r²SCAN+rVV10 predicts that triclinic Hg8Zn3MnTe12 in P1 has a bulk modulus B0 of 45 GPa.